{"formula": "Mo3Ti3B4(013) slab", "sg": "Amm2, #38", "xc": "r²SCAN", "surface energy [J/m²]": 3.3}
{"formula": "PbZn2SiAs4", "sg": "I-4, #82", "case": "temperature: 900, bands: hse06, carriers: holes, doping: 19", "xc": "AMSET without the carriers' screening of phonons (r2SCAN's bands fitted to HSE06's, with spin-orbit coupling)", "mobility of holes at 900 K by AMSET [cm²/(V s)]": 80, "mobility of holes at 900 K by AMSET along the second-best axis [cm²/(V s)]": 83, "share of polar phonons in the pure crystal's scattering of holes at 900 K [%]": 85, "rate at which polar phonons scatter holes in the pure crystal at 900 K [per ps]": 38.4, "mobility with 10¹⁹ holes per cm³ at 900 K by AMSET [cm²/(V s)]": 64, "conductivity with 10¹⁹ holes per cm³ at 900 K by AMSET [S/cm]": 104}